Q: What does DFT (r2SCAN) give for a pair made of a P-on-Si substitution and a H interstitial defect in 4H-SiC (space group #186) (4H phase, q = 0, Si lattice site with 4 Si–C distances of 1.89–1.90 Å) (remark: such values missed their lab check)?
A: The initial-state C 1s BE shift vs. pristine bulk (one atom at 2.8 Å from the defect center, highest-valued of 3 distinct environments there) is 0.35 eV, the Si 2p binding-energy shift from the defect-free crystal in the initial-state approximation (average of 2 atoms 3.3 Å from the defect center) is 0.03 eV, the initial-state Si 2p BE shift vs. pristine bulk (one atom, 3.4 Å from defect center) is 0.00 eV and the initial-state C 1s BE shift vs. pristine bulk (one atom, 4.1 Å from defect center) is -0.11 eV.

Q: What does DFT (r2SCAN) give for N on C's site next to O on C's site in C (space group Fd-3m) (charge +1) (remark: such values missed their lab check)?
A: The initial-state C 1s core-level binding energy shift relative to the pristine crystal, averaged over 3 atoms at 2.0 Å from the defect center (lower value of 2 inequivalent site types at that distance) is 1.37 eV, the mean C 1s BE shift vs. defect-free bulk in the initial-state approximation (3 atoms 2.0 Å from the defect centre, higher-valued of 2 groups at this distance) is 2.74 eV, the initial-state C 1s core-level binding energy shift relative to the pristine crystal, averaged over 2 atoms at 2.6 Å from the defect center (lower value of 2 inequivalent site types at that distance) is 0.82 eV, the mean C 1s BE shift vs. defect-free bulk in the initial-state approximation (2 atoms 2.6 Å from the defect centre, higher-valued of 2 groups at this distance) is 1.10 eV, the C 1s binding-energy shift from the defect-free crystal in the initial-state approximation (average of 3 atoms 3.2 Å from the defect center) is 0.85 eV and the C 1s binding-energy shift from the defect-free crystal in the initial-state approximation (average of 3 atoms 3.3 Å from the defect center) is 0.35 eV.